Simulation summary

r2SCAN meta-GGA gives Pd₅MgCeP₂ [P4/mmm, No. 123] an unscreened free-carrier plasma energy ħω_p of 3.17 eV, a lowest principal unscreened plasma frequency of 2.64 eV, a lowest bulk plasmon energy of 13.37 eV, a plasmonic quality factor −ε1/ε2 at 633 nm of 0.43, a total solar absorptance of an opaque surface of 40 % and a visible light transmission (VLT) through a 10 nm film of 25 %.
HSE06 hybrid DFT predicts that Sn₂PbCaCl₈ [P-1, No. 2] has a calculated min. direct gap of 4.18 eV, a calculated SOC-corrected band gap of 3.58 eV and a calculated direct band gap with SOC of 3.58 eV.
r2SCAN meta-GGA predicts that LaRuPdGe2 [I-4m2] has an unscreened free-carrier plasma energy ħω_p of 3.87 eV, a lowest principal unscreened plasma frequency of 3.14 eV, a lowest bulk plasmon energy of 14.24 eV, a plasmonic quality factor −ε1/ε2 at 633 nm of 0.18, a total solar absorptance of an opaque surface of 47 % and a visible light transmission (VLT) through a 10 nm film of 33 %.
r²SCAN+U+rVV10 gives Ti₇Br₁₆ [P2₁/c, No. 14] a hole effective mass along the a axis of 3.2 m_e, a mh* along b of 19 m_e and a mh* (⊥ ab plane) of 41 m_e.
r²SCAN+rVV10 gives TaBS [P-3m1, No. 164] a 5d orbital population per Ta atom (occupied states) of 3.9, a 2p orbital population per B atom (occupied states) of 2.5, a 3p orbital population per S atom (occupied states) of 4.3 and a centroid of the occupied S 3p PDOS (EF = 0) of -3.80 eV.
r2SCAN meta-GGA gives Sc₈As₃PSe₄ [R-3m, No. 166] a Vzz(As) of -0.28 ×10²¹ V/m², a quadrupole asymmetry parameter for arsenic of 1, an absolute value of the nuclear quadrupole coupling constant of arsenic of 2.12 MHz, a highest ν_NQR(As) of 1.22 MHz, a Vzz(P) of 0.24 ×10²¹ V/m² and a quadrupole asymmetry parameter for phosphorus of 0.00.
r2SCAN meta-GGA predicts that MgNi2 [P63/mmc] has a V/N of 12.8 Å^3/atom.
r2SCAN meta-GGA gives L21 InCu₂Sm a bulk modulus B of 91 GPa.